calcium lanthanum tin oxide (CaLa₂SnO₆) in R3 was studied in r²SCAN shifted to the HSE06 gap, where its static index of refraction (electronic only) equals 1.97, its high-frequency dielectric constant equals 3.89, its refractive index at 589 nm equals 2.01, its birefringence in the long-wavelength limit equals 0.065, its birefringence value (Δn) at λ = 589 nm equals 0.068 and its Abbe number (νd) equals 40.

Within r2SCAN, ScMg5Ga6 in Immm is found to have an ωp of 6.24 eV, an rms band velocity at the Fermi level of 9.01 ×10⁵ m/s, a figure of merit ρ0λ of 11.9 ×10⁻¹⁶ Ω m², a smallest principal plasma frequency of 6.04 eV, a max. plasma freq. of 6.40 eV and a product of bulk resistivity and mean free path (ρ0λ) along the optimal axis of 11.7 ×10⁻¹⁶ Ω m².

Within r²SCAN+rVV10, CsCdNpTe3 in Cmcm is found to have an effective DOS Nv (T = 300 K) of 6.1e+19 cm^-3, a spacing between the uppermost valence band and the next one of like spin of 0.00 eV and an energy offset to the valence-band maximum of the other spin channel of 0.92 eV.

Within r2SCAN, Zr₂Rh₄In₃ intermetallic in C2/m is found to have a per-atom electron population of the occupied Zr(4d) states of 2.9, an occupied Zr 4d band centre relative to EF of -2.94 eV, a per-atom electron population of the occupied Rh(4d) states of 8.4, an occupied Rh 4d band centre relative to EF of -2.70 eV, a per-atom electron population of the occupied In(5s) states of 1.1 and an occupied In 5s band centre relative to EF of -6.69 eV.

YbZnIn intermetallic in P6₃/mmc was studied in r2SCAN, where its shear modulus of elasticity equals 38.0 GPa, its modulus of elasticity equals 92.4 GPa, its lateral contraction ratio ν equals 0.21, its calculated density equals 8.62 g/cc, its bulk modulus equals 50.8 GPa and its Ranganathan–Ostoja-Starzewski anisotropy index equals 0.45.

Within r²SCAN+rVV10, rubidium copper tantalum selenide (Rb₂CuTaSe₄) in Fddd is found to have an average Rb Bader charge of 0.82 e, an average Cu Bader charge of 0.34 e, an average Ta Bader charge of 1.75 e and an average Se Bader charge of -0.94 e.

Within r2SCAN, rubidium copper manganese sulfide (RbCuMnS₃) in P2₁/m is found to have an average Bader volume of Rb of 26.9 Å^3, an average Bader volume of Cu of 12.0 Å^3, an average Bader volume of Mn of 9.6 Å^3 and an average Bader volume of S of 26.3 Å^3.

Rb2TiW3O12 in C2 was studied in r2SCAN, where its ΔE_hull equals 0.0 meV per atom, its cohesive energy equals 6.12 eV/atom, its calculated density equals 5.89 g/cc and its ΔHf (incl. SOC) equals -2.543 eV/atom.

Within HSE06, Na₂TeF₆ in P-31m is found to have a calculated energy gap of 5.4 eV.

Rb2NaTmCl6 in Fm-3m was studied in r²SCAN+rVV10 shifted to the HSE06 gap, where its optical absorption edge at 10 μm⁻¹ (direct transitions only) equals 6.94 eV, its linear absorption coefficient (direct transitions, 589 nm) equals 0.00 per μm and its ideal solar cell efficiency for a 0.5 μm thick absorber with direct absorption only equals 0.0 %.

Within r²SCAN+rVV10, CdIn₂I₂Cl₂ in C2/m is found to have a ΔE_hull of 38 meV per atom, a cohesive energy of 2.61 eV/atom, a calculated density of 4.83 g/cc and a ΔHf (incl. SOC) of -0.861 eV/atom.

Within r²SCAN shifted to the HSE06 gap, CsSeO₂Cl in P2₁/m is found to have a calculated onset–gap separation (E_onset − E_gap) of 0.03 eV, an optical absorption edge at 10 μm⁻¹ (direct transitions only) of 3.27 eV, a linear absorption coefficient (direct transitions, 589 nm) of 0.00 per μm and an ideal solar cell efficiency for a 0.5 μm thick absorber with direct absorption only of 2.5 %.

scandium rhodium boride (ScRh₂B₂) in I4/mmm was studied in r2SCAN, where its reflectivity at 450 nm equals 50 %, its reflectivity at 550 nm equals 57 %, its reflectivity at 633 nm equals 56 % and its reflectivity at 650 nm equals 56 %.

Within r2SCAN, NiPt₄Zn₅ intermetallic in P4/mmm is found to have a real relative permittivity (n² − k²) at 633 nm of -6.2 and an imaginary dielectric function ε2(633 nm) of 16.

Within r²SCAN + spin-orbit coupling, Ac2GeMoO8 in I-4 is found to have a r²SCAN bandgap including SOC of 2.79 eV.

Within r²SCAN+rVV10, Na₂Ga₂GeSe₆ in Fdd2 is found to have an electron DOS mass mde of 0.32 m₀, a conduction-band effective DOS at 300 K of 4.6e+18 cm^-3, an energy difference between the first and second conduction bands of 0.35 eV, a mh* of 1.4 m₀, a hole DOS effective mass of 1.4 m₀ and an effective DOS Nv (T = 300 K) of 4e+19 cm^-3.

Within r2SCAN, lutetium aluminum carbide (LuAl₃C₃) in P6₃/mmc is found to have a CBM effective mass of 0.31 m₀.

copper platinum selenide (CuPtSe₄) in P2/m was studied in r2SCAN, where its single-crystal elastic constant C46 equals -8.4 GPa.

Within r2SCAN, CoIr₂Ga₃ intermetallic in P4/mmm is found to have an atomic volume of 13 Å^3/atom.

Within r²SCAN shifted to the HSE06 gap, KPuMo2O8 in P-3m1 is found to have a no(589 nm) of 1.98 and a refractive index n in the crystallographic c direction at λ = 589 nm of 1.95.

barium plutonium americium oxide (Ba₂PuAmO₆) in Fm-3m was studied in HSE06, where its calculated energy gap equals 2.5 eV.

Ir₅Pt₄ intermetallic in I4/mmm was studied in r2SCAN (remark: metallic, and in good metals electrons carry most of the heat), where its Pugh's ratio B/G equals 2.32, its longitudinal speed of sound equals 4.82 km/s, its vt equals 2.52 km/s, its mean acoustic wave velocity equals 2.82 km/s, its ΘD equals 343 K and its minimum lattice thermal conductivity equals 0.91 W/mK.

palladium antimonide (Pd₇Sb₃) in C2/m was studied in r2SCAN, where its enthalpy of formation equals -0.4 eV/atom.

TiAg₄Zn₅ intermetallic in P4/mmm was studied in r2SCAN, where its μ_0M_s equals 0.076 T and its Fermi-level spin polarization equals 8 %.